DFT results

Compound & Case & Method & Ionization energy [eV] \\
\hline
SrCdGeTe4 & (100) film, about 13 Å thick (on the ordered crystal's own axes), with Se for the outermost Te & DFT-PBE & 5.39 \\